Computed values

Mn solute at the Σ3 (111)[1-10] STGB in fcc Cu, 1 solute atom per 0.66 nm² by RPBE (remark: the same calculation in r2SCAN missed its lab check) → lowest segregation energy, referenced to a substitutional site in bulk Cu (negative values favour segregation) 0.02 eV